{"formula": "Bi3Hf2Cu", "sg": "P-4m2, no. 115", "xc": "GGA-PBEsol", "E_form [eV/atom]": -0.10}